Simulation summary

MnCo2Pb (space group Fm-3m), on the lattice of MnCo2Sn / r2SCAN / mean nearest-neighbour distance 2.579 angstrom / average nearest-neighbor distance at the 8-coordinate Pb site 2.579 angstrom
KLaSn2O6 (space group I-42m) / optB88-vdW (remark: doubtful: it includes the strain energy of another functional's geometry) / formation energy per atom -2.37 eV/atom
InAl7As7P (space group Cm), -3% biaxial strain in the (100) plane / SevenNet-0 (machine-learned potential) / strain energy per atom 18.55 meV/atom / average in-plane stress (tensile positive) -4.253 GPa
Fe4CoGa5 (space group P4/mmm) / PBEsol+DMFT / maximum PM-phase persistent d-shell moment 0.719 μ_B / instantaneous d-shell moment (maximum over sites) 1.818 μ_B / mass enhancement m*/m 1.807
Sn2Si4C5Ge (space group Pmm2), at 10 GPa / HSE06 / mean atomic volume 12.6 Å^3/atom
K2SnBr6 (space group I4/m) / LDA / electron band mass 0.38 m₀
SrCo2O3 (space group Cmmm) / LDA / average DOS within approximately ±0.2 eV of the Fermi level 0.949 states/eV per atom / electron spin polarization in an energy window around EF -72.94 %
Fe5Sn (space group P4/mmm) / PBEsol+DMFT / maximum PM-phase persistent d-shell moment 2.180 μ_B / instantaneous d-shell moment (maximum over sites) 2.549 μ_B